Calculated properties

1. orthorhombic antimony(III) selenide, antimony-site arsenic (As_Sb), 4c Wyckoff site, 5 Se neighbors at an average of 2.84 Å, chemical potentials referenced to the elemental phases (Δμ_i = 0): DFT-HSE06 (remark: not checked against measurements) formation energy with Fermi level in mid gap 0.44 eV, most stable charge with Fermi level in mid gap 0.00 e, formation energy with Fermi level at valence band top (charge 0) 0.44 eV
2. Ni-doped tetragonal (P42/nmc) ZrO2 with Ni on 3.12% of cation sites and compensating vacancies on 1.56% of O sites, zero external stress, random alloy modelled by one Zr31NiO63 SQS: DFT (LDA) (remark: not checked against measurements) shortest edge of the pseudocubic cell 5.026 Å, middle edge of the pseudocubic cell 5.026 Å, longest edge of the pseudocubic cell 5.092 Å